First-principles data

The (10-10) surface of Rb2LiCrBr6 [P-3m1] (18.9 Å film) was studied in HISS, where its magnetic moment equals 0.30 μB per atom.